First-principles data

Crystal & Space group & Theory & States at the Fermi level per eV per atom of its element (Hf 5d) & States at the Fermi level per eV per atom of its element (N 2p) \\
\hline
dihafnium nitride (Hf$_2$N) & No. 58 & r2SCAN & 0.47 & 0.087 \\